DFT results

According to r2SCAN+rVV10, a full inhibitor layer of HCOOH (bound by HCOOH → CHO2* + ½ H2) on pristine Ru(0001) (1.57 nm² cell, 7.6 molecules per nm²) has a mean length of the O-Ru bonds to the surface of 2.08 Å, a mean Bader charge of a molecule's largest adsorbed fragment of -0.57 e and a change in the cell's dipole moment from the uninhibited surface (positive if its positive end points outward) of 1.25 e Å.